First-principles data

TaMoN2 (P3m1, #156)
functional: DFT-r2SCAN
formation energy: -0.9 eV per atom